## amorphous InZnO_x (In/Zn = 1/3), Zn atom (bonded to 3 O and 1 H; to 4 O without the defect; 1.78 Å from the defect) at an O vacancy holding one H (charge +1; as H on metal; the missing O was bonded to 4 Zn; nearest metals Zn at 1.9 Å, Zn at 2.0 Å, Zn at 2.1 Å, Zn at 2.7 Å and Zn at 3.4 Å)
r2SCAN results
remark: not checked against measurements; a learned potential made the glass; without the cell's charged background, about 0.2 eV higher per unit of positive charge; with the core hole its sign may differ
initial-state Zn 1s core-level shift (CLS) from the mean Zn binding energy in the defect-free film: 0.81 eV
Zn 1s binding energy shift without final-state effects, relative to the same atom in the absence of the defect: 0.70 eV

## perovskite SrZrO3:La,Li (1 La_Sr + 1 Li_Sr per 8 f.u.), lowest arrangement found, stress-free, space group Pm
HSE06 on r2SCAN+rVV10 geometries results
remark: not checked against measurements
computed Eg: 5.5 eV